DFT results

elementary step AlClI* → AlI* + Cl* at the Al/Co-terminated (110) surface of CoAl by harmonic transition-state theory on rev-vdW-DF2 (remark: this method missed its lab check on barriers; a bond is so stretched that an adsorbate may be little more than its pieces; the barrier may be far too high, as the path may not begin at the reactant's lowest pose) → decadic logarithm of the forward rate coefficient in s⁻¹ at 200 °C 1.9, decadic logarithm of the forward rate coefficient in s⁻¹ at 300 °C 3.7, decadic logarithm of the forward rate coefficient in s⁻¹ at 400 °C 5.0
dissociation of adsorbed SiCl$_3$CH$_3$ into adsorbed SiCl$_2$CH$_3$ and Cl on Ru(0001) by harmonic transition-state theory on rev-vdW-DF2 (remark: this method missed its lab check on barriers) → decadic logarithm of the forward rate coefficient in s⁻¹ at 200 °C 8.1, decadic logarithm of the forward rate coefficient in s⁻¹ at 300 °C 8.9, decadic logarithm of the forward rate coefficient in s⁻¹ at 400 °C 9.4, base-10 logarithm of the per-site reverse rate constant in s⁻¹ at 300 °C and unit coverages -10.1, log10 of the reactive sticking coefficient at 300 °C -2.0